Calculated properties

Compound	Case	Functional	Remark	Result
W–O bond cleavage in WO2(OH)-OWO2OH (a cluster model of WO3) by HF in aqueous solution	3 additional explicit water molecules, 1 M etchant, pathway in which the metal first binds the incoming group	DLPNO-CCSD(T)/CBS//B3LYP-D4 plus ωB97M-V/SMD solvation	this method missed its lab check; includes the metal's uptake of water; the metal may hold too few waters; forms with a further bridge, which can be much lower, were left out	ΔGRC relative to isolated reactants (T = 25 °C) -9.9 kJ mol⁻¹; ΔG of the first intermediate (bond unbroken, new non-aqua ligand on the metal) vs. separated reactants at 25 °C -61.3 kJ mol⁻¹; free energy of the hydrogen-transfer transition state TS2 with respect to the isolated reactants at 25 °C 2.2 kJ mol⁻¹; ΔG of the second intermediate vs. separated reactants (bond intact, new ligand other than H2O on the metal, 25 °C) -32.5 kJ mol⁻¹; G(TS3, W-O breaking) − ΣG(isolated reactants) at 25 °C 1.4 kJ mol⁻¹
Si–N bond cleavage by aqueous HF2⁻ in the silicon nitride cluster model Si(OH)3-NHSiH3	with 1 more explicit water and 1 M etchant, adduct-forming associative path	PBE0-D3(BJ)/SMD//B3LYP-D4	this method missed its lab check; with so few waters the separated reactants lie too high, so the etchant seems too reactive	ΔGRC relative to isolated reactants (T = 25 °C) 5.1 kJ mol⁻¹; ΔG_TS1 relative to the sum of the isolated reactants (Si–F bond making, T = 25 °C) 43.5 kJ mol⁻¹; ΔG(INT1, adduct) at 25 °C relative to separated reactants 25.4 kJ mol⁻¹; ΔG‡ of TS2 (2 H transfers) measured from the separated reactants at 25 °C 59.6 kJ mol⁻¹; Gibbs free energy of the second intermediate (adduct) relative to the separated reactants at 25 °C 13.8 kJ mol⁻¹; G(TS3, Si-N breaking) − ΣG(isolated reactants) at 25 °C 18.7 kJ mol⁻¹
aqueous oxidation of the Si-P bond of Si(OH)3-PH2 (a cluster model of phosphorus-doped silicon) by H2O2	3 extra explicit H2O, [etchant] = 1 M, multistep oxidation pathway	r²SCAN-D4/SMD//B3LYP-D4	this method missed its lab check	ΔGRC relative to isolated reactants (T = 25 °C) 14.8 kJ mol⁻¹; ΔG of the adduct intermediate with respect to the separate reactants at 25 °C 68.3 kJ mol⁻¹; Gibbs free energy of TS2 relative to the free reactants at 25 °C (P–O forms, Si–P breaks, O–O breaks and 2 H transfers) 59.0 kJ mol⁻¹; ΔGPC relative to isolated reactants (T = 25 °C) -417.8 kJ mol⁻¹
hydrolysis of SiH(OH)2–GeH3 (a cluster mimicking SiGe) at the Si–Ge bond promoted by NH3(aq)	associative pathway, 3 additional explicit waters, etchant concentration 1 mol/L	LC-ωPBE-D3(BJ)/SMD//B3LYP-D4	this method missed its lab check	ΔGRC relative to isolated reactants (T = 25 °C) 12.3 kJ mol⁻¹; first transition-state free energy with respect to infinitely separated reactants (silicon–oxygen bond formation and hydrogen transfer, 25 °C) 51.5 kJ mol⁻¹; ΔG(INT1, adduct) at 25 °C relative to separated reactants 40.5 kJ mol⁻¹; ΔG(IM2) relative to isolated reactants (bond cleaved, new group on central atom, T = 25 °C) 12.9 kJ mol⁻¹; Gibbs free energy change at 25 °C from the isolated reactants to the third transition state (transfer of hydrogen) 21.4 kJ mol⁻¹; ΔGPC relative to isolated reactants (T = 25 °C) -72.3 kJ mol⁻¹
the aqueous cleavage of the Si-N bond of Si(CH3)(NH2)2-NHSiH3 (a cluster model of SiCN) by H2PO4⁻	3 further explicit waters, etchant at 1 mol/L, associative path	PBE0-D3(BJ)/SMD//B3LYP-D4	this method missed its lab check	ΔGRC relative to isolated reactants (T = 25 °C) 1.9 kJ mol⁻¹; ΔG_TS1 relative to the sum of the isolated reactants (Si–O bond making, T = 25 °C) 27.5 kJ mol⁻¹; ΔG(INT1, adduct) at 25 °C relative to separated reactants -16.6 kJ mol⁻¹; free energy of the hydrogen-transfer transition state TS2 with respect to the isolated reactants at 25 °C -1.7 kJ mol⁻¹; Gibbs free energy of the second intermediate (adduct) relative to the separated reactants at 25 °C -11.5 kJ mol⁻¹; G(TS3, Si-N breaking) − ΣG(isolated reactants) at 25 °C 5.4 kJ mol⁻¹
Si–H oxidation in SiH(GeH3)2–H (SiGe model cluster) by ClO⁻(aq)	3 extra explicit H2O, [etchant] = 1 M, multistep oxidation pathway	ωB97M-V/SMD//B3LYP-D4	this method missed its lab check	ΔGRC relative to isolated reactants (T = 25 °C) 32.4 kJ mol⁻¹; ΔG_TS1 relative to the sum of the isolated reactants (Si–O bond making, T = 25 °C) 47.1 kJ mol⁻¹; ΔG of the adduct intermediate with respect to the separate reactants at 25 °C 41.2 kJ mol⁻¹; second-transition-state Gibbs free energy relative to the reactant asymptote, H-O forms, Si-H breaks and O-Cl breaks, 25 °C 100.4 kJ mol⁻¹; ΔGPC relative to isolated reactants (T = 25 °C) -367.0 kJ mol⁻¹
In–O bond cleavage in In(OH)2(H2O)-OIn(OH)2(H2O) (a cluster model of In2O3) by aqueous NH2OH attacking through its O atom	3 additional explicit water molecules, 1 M etchant, pathway in which the metal first binds the incoming group	ωB97M-V/SMD//B3LYP-D4	this method missed its lab check; includes the metal's uptake of water; the metal may hold too few waters; forms with a further bridge, which can be much lower, were left out	ΔGRC relative to isolated reactants (T = 25 °C) -39.6 kJ mol⁻¹; ΔG_TS1 relative to the sum of the isolated reactants (In–N bond making, T = 25 °C) -33.5 kJ mol⁻¹; ΔG of the first intermediate (bond unbroken, new non-aqua ligand on the metal) vs. separated reactants at 25 °C -66.2 kJ mol⁻¹; free-energy barrier height of TS2 vs. free reactants (In–O made, In–N broken), 25 °C -23.0 kJ mol⁻¹; ΔG of the second intermediate vs. separated reactants (bond intact, new ligand other than H2O on the metal, 25 °C) -49.6 kJ mol⁻¹; ΔGPC relative to isolated reactants (T = 25 °C) -23.9 kJ mol⁻¹
the aqueous oxidation of the Si-C bond of Si(OSiH3)(OH)2-CH3 (a cluster model of a low-k organosilicate) by H2SO5	3 further explicit waters, etchant at 1 mol/L, its parts already together, multistep oxidation	r²SCAN-D4/SMD//B3LYP-D4	this method missed its lab check	ΔGRC relative to isolated reactants (T = 25 °C) 6.8 kJ mol⁻¹; first transition-state free energy with respect to infinitely separated reactants (silicon–oxygen bond formation and hydrogen transfer, 25 °C) 64.4 kJ mol⁻¹; ΔG of the adduct intermediate with respect to the separate reactants at 25 °C 68.5 kJ mol⁻¹; Gibbs energy of the second transition state relative to the separated reactants (C-O forms, Si-C breaks, O-O breaks and 2 H transfers, 25 °C) 94.7 kJ/mol; ΔGPC relative to isolated reactants (T = 25 °C) -325.6 kJ mol⁻¹
reaction in water in which H2O2, acting with HF, oxidizes the Si–Ge bond of Si(GeH3)3-GeH3 (a molecular model of SiGe)	concerted oxidation pathway, 3 extra explicit waters, 1 mol L⁻¹ pre-associated etchant	LC-ωPBE-D3(BJ)/SMD//B3LYP-D4	this method missed its lab check	ΔGRC relative to isolated reactants (T = 25 °C) 21.2 kJ mol⁻¹; transition-state Gibbs free energy relative to separated reactants, Si-O and Ge-O formation, Si-Ge and O-O cleavage and 4 H transfers at 25 °C 172.2 kJ mol⁻¹; ΔGPC relative to isolated reactants (T = 25 °C) -386.5 kJ mol⁻¹
Si–O bond scission in Si(CH3)(OH)2-OSiH3, a molecular model of low-k organosilicate glass, via acidic hydrolysis with H3O⁺ in water	associative pathway, 6 additional explicit waters, etchant concentration 1 mol/L	ωB97M-V/C-PCM//B3LYP-D4	this method missed its lab check; probably too high, as the hydronium must stay beside the bond	ΔGRC relative to isolated reactants (T = 25 °C) 16.0 kJ mol⁻¹; first transition-state free energy with respect to infinitely separated reactants (silicon–oxygen bond formation and hydrogen transfer, 25 °C) 72.6 kJ mol⁻¹; ΔG of the adduct intermediate with respect to the separate reactants at 25 °C 71.8 kJ mol⁻¹; free energy of the second transition state (Si–O bond breaking) relative to the isolated reactants at 25 °C 74.6 kJ mol⁻¹; ΔGPC relative to isolated reactants (T = 25 °C) 44.3 kJ mol⁻¹
Ti–O bond cleavage in Ti(OH)F2-OTi(OH)3 (a cluster model of TiO2) by HF in aqueous solution	3 additional explicit water molecules, 1 M etchant, pathway in which the metal first binds the incoming group	ωB97M-V/C-PCM//B3LYP-D4	this method missed its lab check; includes the metal's uptake of water; the metal may hold too few waters; forms with a further bridge, which can be much lower, were left out	ΔGRC relative to isolated reactants (T = 25 °C) -35.6 kJ mol⁻¹; first transition-state free energy with respect to infinitely separated reactants (titanium–fluorine bond formation and hydrogen transfer, 25 °C) -0.4 kJ mol⁻¹; Gibbs free energy change from the separated reactants to the bond-intact intermediate bearing a new non-water ligand on the metal center at 25 °C -81.3 kJ mol⁻¹; ΔGPC relative to isolated reactants (T = 25 °C) -44.6 kJ mol⁻¹
the aqueous cleavage of the Si-O bond of Si(OH)3-OSi(OSiH3)3 (a cluster model of SiO2) by HF with H3O⁺	3 further explicit waters, etchant at 1 mol/L, its parts already together, associative path	ωB97M-V/C-PCM//B3LYP-D4	this method missed its lab check	ΔGRC relative to isolated reactants (T = 25 °C) 31.1 kJ mol⁻¹; first transition-state free energy with respect to infinitely separated reactants (silicon–fluorine bond formation and hydrogen transfer, 25 °C) 70.2 kJ mol⁻¹; ΔG(INT1, adduct) at 25 °C relative to separated reactants 34.5 kJ mol⁻¹; Gibbs free energy of the second intermediate (adduct) relative to the separated reactants at 25 °C 31.6 kJ mol⁻¹; G(TS3, Si-O breaking) − ΣG(isolated reactants) at 25 °C 38.7 kJ mol⁻¹; ΔGPC relative to isolated reactants (T = 25 °C) 32.3 kJ mol⁻¹
H3PO4-induced scission of the Si–O linkage of Si(OH)3-OH in the aqueous phase	associative pathway, 6 additional explicit waters, etchant concentration 1 mol/L	ωB97M-V/C-PCM//B3LYP-D4	this method missed its lab check	ΔGRC relative to isolated reactants (T = 25 °C) 29.9 kJ mol⁻¹; ΔG_TS1 relative to the sum of the isolated reactants (Si–O bond making, T = 25 °C) 69.9 kJ mol⁻¹; ΔG(INT1, adduct) at 25 °C relative to separated reactants 64.2 kJ mol⁻¹; free energy of the hydrogen-transfer transition state TS2 with respect to the isolated reactants at 25 °C 67.8 kJ mol⁻¹; Gibbs free energy of the second intermediate (adduct) relative to the separated reactants at 25 °C 59.2 kJ mol⁻¹; G(TS3, Si-O breaking) − ΣG(isolated reactants) at 25 °C 71.3 kJ mol⁻¹
aqueous H2O2 + HCl oxidation of the Si–H bond of SiF3-H	3 additional explicit water molecules, 1 M preassociated etchant, stepwise oxidation	ωB97M-V/SMD//B3LYP-D4	this method missed its lab check	ΔGRC relative to isolated reactants (T = 25 °C) 25.8 kJ mol⁻¹; ΔG of the adduct intermediate with respect to the separate reactants at 25 °C 43.2 kJ mol⁻¹; Gibbs energy of the second transition state relative to the separated reactants (Si-O forms, H-O forms, Si-H breaks, O-O breaks and H transfer, 25 °C) 96.0 kJ/mol; ΔGPC relative to isolated reactants (T = 25 °C) -432.3 kJ mol⁻¹
water-only wet step that hydrolyses the Si-O bond of SiH(CH3)2-OSiH3 (silylated oxide or low-k film cluster model)	pure water, 3 explicit water molecules added, direct reaction, no adduct formed	r²SCAN-D4/SMD//B3LYP-D4	this method missed its lab check	ΔGRC relative to isolated reactants (T = 25 °C) 21.0 kJ mol⁻¹; ΔGTS vs. isolated reactants (Si–O formation + Si–O scission + 4 H transfers, T = 25 °C) 106.6 kJ mol⁻¹; ΔGPC relative to isolated reactants (T = 25 °C) 25.0 kJ mol⁻¹
the aqueous cleavage of the Si-Cl bond of Si(SiH3)3-Cl (a cluster model of silicon after a halogen's etch) by acid hydrolysis with H3O⁺	no further explicit waters, etchant at 1 mol/L, direct path with no adduct	PBE0-D3(BJ)/SMD//B3LYP-D4	this method missed its lab check; with so few waters the separated reactants lie too high, so the etchant seems too reactive	ΔGRC relative to isolated reactants (T = 25 °C) 24.2 kJ mol⁻¹; activation free energy with respect to the isolated reactants at 25 °C (Si–Cl scission with Si–O formation and H transfer) 185.2 kJ mol⁻¹; ΔGPC relative to isolated reactants (T = 25 °C) 70.1 kJ mol⁻¹
joint attack of HF and H3O⁺ on SiF3-OAl(OH)2(H2O) (a cluster representing aluminum silicate) that breaks the Si–O bond in water	3 more waters included explicitly, 1 mol dm⁻³ etchant with its components already associated, proceeds associatively	r²SCAN-D4/SMD//B3LYP-D4	this method missed its lab check; includes the metal's uptake of water; the metal may hold too few waters; forms with a further bridge, which can be much lower, were left out	ΔGRC relative to isolated reactants (T = 25 °C) -67.9 kJ mol⁻¹; ΔG_TS1 relative to the sum of the isolated reactants (Si–F bond making, T = 25 °C) -46.9 kJ mol⁻¹; ΔG(INT1, adduct) at 25 °C relative to separated reactants -66.7 kJ mol⁻¹; ΔG‡ of TS2 (2 H transfers) measured from the separated reactants at 25 °C -39.3 kJ mol⁻¹; Gibbs free energy of the second intermediate (adduct) relative to the separated reactants at 25 °C -44.7 kJ mol⁻¹; relative Gibbs energy of the third transition state (Si-O bond formation, 25 °C, separated reactants = 0) -31.3 kJ mol⁻¹
In–Sb bond cleavage in In(OH)2(H2O)-SbH2 (a cluster model of InSb) by HBr in aqueous solution	1 M pre-complexed etchant, +3 explicit H2O, new metal-ligand bond forms first	PBE0-D3(BJ)/SMD//B3LYP-D4	this method missed its lab check; includes the metal's uptake of water; the metal may hold too few waters	ΔGRC relative to isolated reactants (T = 25 °C) -55.9 kJ mol⁻¹; ΔG of the first intermediate (bond unbroken, new non-aqua ligand on the metal) vs. separated reactants at 25 °C -81.3 kJ mol⁻¹; free energy of the hydrogen-transfer transition state TS2 with respect to the isolated reactants at 25 °C 47.0 kJ mol⁻¹; ΔG of the second intermediate vs. separated reactants (bond intact, new ligand other than H2O on the metal, 25 °C) 14.2 kJ mol⁻¹; G(TS3, In-Sb breaking) − ΣG(isolated reactants) at 25 °C 25.3 kJ mol⁻¹; ΔGPC relative to isolated reactants (T = 25 °C) 1.9 kJ mol⁻¹
Si(NH2)2(OH)-OSiH3 + H2PO4⁻ reaction in water (Si–O cleavage, silicon oxynitride cluster model)	associative pathway, 3 additional explicit waters, etchant concentration 1 mol/L	ωB97M-V/C-PCM//B3LYP-D4	this method missed its lab check	ΔGRC relative to isolated reactants (T = 25 °C) 15.8 kJ mol⁻¹; first transition-state free energy with respect to infinitely separated reactants (silicon–oxygen bond formation and hydrogen transfer, 25 °C) 37.3 kJ mol⁻¹; ΔG of the adduct intermediate with respect to the separate reactants at 25 °C -22.0 kJ mol⁻¹; Gibbs free energy ΔG at 25 °C of the second transition state, in which the Si–O bond breaks and H is transferred, referenced to infinitely separated reactants 41.7 kJ mol⁻¹; ΔGPC relative to isolated reactants (T = 25 °C) 22.1 kJ mol⁻¹
HO2⁻ attack on the Ti-N bond of TiF3-NH2 in water, with the O-O bond of HO2⁻ kept intact (cluster model of an oxidised Ti nitride surface)	3 additional explicit water molecules, 1 M etchant, pathway in which the metal first binds the incoming group	PBE0-D3(BJ)/SMD//B3LYP-D4	this method missed its lab check; includes the metal's uptake of water; the metal may hold too few waters	ΔGRC relative to isolated reactants (T = 25 °C) -136.8 kJ mol⁻¹; ΔG_TS1 relative to the sum of the isolated reactants (Ti–O bond making, T = 25 °C) -106.9 kJ mol⁻¹; Gibbs free energy change from the separated reactants to the bond-intact intermediate bearing a new non-water ligand on the metal center at 25 °C -131.7 kJ mol⁻¹; free energy of the second transition state (Ti–N bond breaking) relative to the isolated reactants at 25 °C -100.1 kJ mol⁻¹; ΔGPC relative to isolated reactants (T = 25 °C) -166.8 kJ mol⁻¹
Zr–O bond cleavage in Zr(OH)3-OZr(OH)3 (a cluster model of ZrO2) by H3PO4 in aqueous solution	6 additional explicit water molecules, 1 M etchant, pathway in which the metal first binds the incoming group	LC-ωPBE-D3(BJ)/SMD//B3LYP-D4	this method missed its lab check; includes the metal's uptake of water; the metal may hold too few waters; forms with a further bridge, which can be much lower, were left out	ΔGRC relative to isolated reactants (T = 25 °C) -125.4 kJ mol⁻¹; ΔG_TS1 relative to the sum of the isolated reactants (Zr–O bond making, T = 25 °C) -80.2 kJ mol⁻¹; Gibbs free energy change from the separated reactants to the bond-intact intermediate bearing a new non-water ligand on the metal center at 25 °C -133.1 kJ mol⁻¹; free energy of the second transition state (Zr–O bond breaking) relative to the isolated reactants at 25 °C -82.9 kJ mol⁻¹; ΔGPC relative to isolated reactants (T = 25 °C) -130.3 kJ mol⁻¹
cleavage of Hf–O in Hf(OH)3–OZr(OH)3 by HF2⁻ (aq.), doped or mixed HfO2 cluster model	3 additional explicit water molecules, 1 M etchant, pathway in which the metal first binds the incoming group	PBE0-D3(BJ)/SMD//B3LYP-D4	this method missed its lab check; includes the metal's uptake of water; the metal may hold too few waters; forms with a further bridge, which can be much lower, were left out	ΔGRC relative to isolated reactants (T = 25 °C) -50.6 kJ mol⁻¹; first transition-state free energy with respect to infinitely separated reactants (hafnium–fluorine bond formation and hydrogen transfer, 25 °C) -33.7 kJ mol⁻¹; ΔG of the first intermediate (bond unbroken, new non-aqua ligand on the metal) vs. separated reactants at 25 °C -100.2 kJ mol⁻¹; ΔG(separated reactants → transition state 2) for forming the Hf–F bond at 25 °C -67.3 kJ mol⁻¹; ΔG of the second intermediate vs. separated reactants (bond intact, new ligand other than H2O on the metal, 25 °C) -137.0 kJ mol⁻¹; G(TS3, Hf-O breaking) − ΣG(isolated reactants) at 25 °C -82.9 kJ mol⁻¹
the aqueous cleavage of the Si-O bond of Si(OH)3-OB(OH)3⁻ (a cluster model of borosilicate glass) by HO2⁻ (keeping its O-O bond)	3 further explicit waters, etchant at 1 mol/L, associative path	PBE0-D3(BJ)/SMD//B3LYP-D4	this method missed its lab check; continuum solvation is poor at so high a charge	ΔGRC relative to isolated reactants (T = 25 °C) -3.5 kJ mol⁻¹; ΔG_TS1 relative to the sum of the isolated reactants (Si–O bond making, T = 25 °C) 42.7 kJ mol⁻¹; ΔG of the adduct intermediate with respect to the separate reactants at 25 °C 32.0 kJ mol⁻¹; Gibbs free energy of TS2 (Si–O bond cleavage with 2 H transfers) relative to the separated reactants at 25 °C 62.9 kJ mol⁻¹; ΔGPC relative to isolated reactants (T = 25 °C) 15.2 kJ mol⁻¹
Si-O bond breaking by F⁻(aq) in SiO2 modeled as a Si(OH)2F-OSiH3 cluster	associative pathway, 4 additional explicit waters, etchant concentration 1 mol/L	PBE0-D3(BJ)/SMD//B3LYP-D4	this method missed its lab check	ΔGRC relative to isolated reactants (T = 25 °C) -8.3 kJ mol⁻¹; ΔG_TS1 relative to the sum of the isolated reactants (Si–F bond making, T = 25 °C) 19.9 kJ mol⁻¹; ΔG of the adduct intermediate with respect to the separate reactants at 25 °C 1.2 kJ mol⁻¹; free energy of the second transition state (Si–O bond breaking) relative to the isolated reactants at 25 °C 56.5 kJ mol⁻¹; ΔGPC relative to isolated reactants (T = 25 °C) 15.5 kJ mol⁻¹